1. single CuInP<sub>2</sub>S<sub>6</sub>-type layer of CuInP<sub>2</sub>Se<sub>6</sub>, at -2% biaxial strain, uniform polarization reversal at fixed lattice: r2SCAN+rVV10 (remark: not checked against measurements) ΔE<sub>sw</sub> 59.25 meV per 10-atom cell
2. single CuInP<sub>2</sub>S<sub>6</sub>-type layer of CuBiP<sub>2</sub>S<sub>6</sub>, uniform polarization reversal at fixed lattice: DFT-LDA (remark: not checked against measurements) ΔE<sub>sw</sub> 162.97 meV per 10-atom cell